compound & theory & remark & result \\
\hline
film of Th(100) [Fm3̄m] on BaSrTi₂O₆(110) [I4mm] [perovskite (100)] & r²SCAN+rVV10 & this method failed a lab check: work of separation & separation work 2.52 J m⁻² \\
InAs₁₋ₓPₓ (x = 0.5)–InAs₁₋ₓPₓ (x = 0.125) heterointerface, (001) orientation, at the in-plane lattice constant of InAs₀.₈₇₅P₀.₁₂₅ & HSE06 + SOC & - & conduction-band offset (second layer minus the first layer) -0.172 eV; valence-band offset (first layer minus the second layer) -0.106 eV; calculated E_g(first layer) 0.697 eV; calculated E_g(second layer) 0.418 eV \\
film of InGaN₂(100) [Pmc2₁] [wurtzite (11-20)] on MgAl₂O₄(100) [Fd3̄m] & r²SCAN+rVV10 & - & d_min (film–substrate) 1.88 angstrom \\
film of C(110) [Fd3̄m] on La₂SiO₅(100) [P2₁/c] & r²SCAN+rVV10 & - & d_min (film–substrate) 1.45 angstrom \\